Calculated properties

Calculations on Zr6FeSb2 (P-62m) with r2SCAN yield a bulk modulus of 111 GPa.
With r2SCAN, we obtain for Co₄GaSn₃ (R3) a bulk modulus of 141 GPa.
Calculations on Zr₂Ru₅Si₃ (R3̄m) with r2SCAN yield a bulk modulus of 241 GPa.
With r2SCAN, we obtain for Ti₃N₂ (R3̄c) a bulk modulus of 241 GPa.
With r2SCAN, we obtain for RbPrMn4P4 (P4/mmm) a bulk modulus of 48 GPa.
With r²SCAN+rVV10, we obtain for Tl₂Hg₃Te₄ (C2/c) a bulk modulus of 25 GPa.
Calculations on Ba₂P₇Br (P2₁/m) with r2SCAN yield a bulk modulus of 31 GPa.
Calculations on CaCl2 (Pbcn) with r2SCAN yield a bulk modulus of 32 GPa.
With r2SCAN, we obtain for SmNpO4 (R-3m) a bulk modulus of 195 GPa.
Calculations on YNi2In (Pmma) with revTPSS yield a bulk modulus of 105 GPa.
Calculations on Zr₂Fe₃Al (P6₃/mmc) with r2SCAN yield a bulk modulus of 129 GPa.
With r2SCAN, we obtain for Mn₅Ga₈ (R3m) a bulk modulus of 76 GPa.
Calculations on NaFe₆Ge₆ (Immm) with r2SCAN yield a bulk modulus of 122 GPa.
With r²SCAN+rVV10, we obtain for La3SnSi (Cmmm) a bulk modulus of 55 GPa.
With r2SCAN, we obtain for CoIrO₄ (Cmmm) a bulk modulus of 279 GPa.
With r2SCAN, we obtain for Mg7Pt2Au2 (Imm2) a bulk modulus of 77 GPa.
With r2SCAN, we obtain for K3Ca2SbO6 (C2/m) a bulk modulus of 80 GPa.
Calculations on Mn5Co6Ga (Cmmm) with r2SCAN yield a bulk modulus of 202 GPa.
Calculations on pentaniobium trisilicide (I4/mcm) with r2SCAN yield a bulk modulus of 205 GPa.
With r²SCAN+rVV10, we obtain for Ca₄Se₃Cl₂ (R3̄m) a bulk modulus of 34 GPa.
With r2SCAN, we obtain for akimotoite (MgSiO3) (R-3) a bulk modulus of 212 GPa. Measurements on MgSiO3 (R-3) find a bulk modulus of 212 GPa (ilmenite, 300 K).
Calculations on HgGeTe (Pnma) with r²SCAN+rVV10 yield a bulk modulus of 41 GPa.
With r2SCAN, we obtain for alpha-tellurium(IV) oxide a bulk modulus of 40 GPa. As measured, it has a bulk modulus of 44.4 GPa (paratellurite, powder, isothermal, diamond anvil cell XRD).
With r2SCAN, we obtain for CaRhIn₂ (Pnma) a bulk modulus of 73 GPa.
Calculations on α-trilithium borate with r2SCAN yield a bulk modulus of 80 GPa.
With r2SCAN, we obtain for Sr4Nb4O11 (P4/mmm) a bulk modulus of 166 GPa.
With PBEsol, we obtain for Nb₂Cr₂C₃ (P4/mmm) a bulk modulus of 218 GPa.
With r2SCAN, we obtain for Ta₂MoOs (Fm3̄m) a bulk modulus of 279 GPa.
With r2SCAN, we obtain for Nb₃N₂ (R3̄c) a bulk modulus of 287 GPa.
Calculations on ordered AuBr₀.₅Cl₁.₅ (P1̄) with r²SCAN+rVV10 yield a bulk modulus of 15 GPa.
With r²SCAN+rVV10, we obtain for euclase (BeAlSiO₄(OH)) a bulk modulus of 159 GPa. When it is measured, the bulk modulus is 159 GPa (euclase, single crystal, isothermal, pressure derivative assumed 4, static compression).
Calculations on Ni₃IrTe₈ (C2/m) with r²SCAN+rVV10 yield a bulk modulus of 53 GPa.